DFT results

Crystal & System & Method & Remark & Stable charge state for EF from EV to EC in In0.5Ga0.5As [e] \\
\hline
Ga_Al defect near the Al2O3/In0.5Ga0.5As(001) interface with cation termination & 3.3 Å into the amorphous Al2O3 from interface 2, the lower cation-terminated (001) face of In0.5Ga0.5As against Al2O3, at a site bonded to 5 O & HISS & one site in one model; shallow levels aren't counted; includes a wider rearrangement of the stack & 0.00 \\